DFT results

We ran r²SCAN on a Va_Sn^0 center in SnPt4 (space group C2/c) (platinum-rich, 30 atoms/cell) and found that its energy of formation is 1.2 eV.

When a Pd_Ca^0 center in PdRhCa2N (space group P4/mmm) (supercell size: 40 atoms, reference: pure elements) is calculated with r²SCAN, the energy of formation is 2.4 eV.